1. O occupying a subsurface interstitial site under the tetragonal MoSi2(110) surface with mixed Mo/Si termination, most favorable subsurface site in the top 2.15 Å for the most weakly adsorbed atom at a coverage of 9.3 O atoms per nm² (5 per supercell), the rest left on the surface: BEEF-vdW on rescaled rev-vdW-DF2 geometries (remark: the same calculation in rev-vdW-DF2 missed its lab check on pure metals; metastable, as a structure with a displaced host atom lies lower) energy relative to O on the surface 0.74 eV
2. interstitial oxygen impurity just beneath the (100) face of rhodium, adsorbate density 5.2 O nm⁻² (3/cell), lowest-energy position of the weakest-bound atom for depths from 2.15 to 4.3 Å, remaining adsorbates on the surface: RPBE on rescaled rev-vdW-DF2 geometries (remark: the same calculation in rev-vdW-DF2 missed its lab check on pure metals; metastable, as a structure with another adatom moved lies lower) energy relative to O on the surface 3.29 eV
3. interstitial oxygen impurity just beneath the (111) face of platinum, adsorbate density 14.8 O nm⁻² (7/cell), lowest-energy position of the weakest-bound atom for depths from 2.15 to 4.3 Å, remaining adsorbates on the surface: RPBE on rescaled rev-vdW-DF2 geometries (remark: the same calculation in rev-vdW-DF2 missed its lab check on pure metals; metastable, as a structure with a displaced host atom lies lower; reference state: metastable, as a structure with a displaced host atom lies over 1 eV lower) energy relative to O on the surface 0.21 eV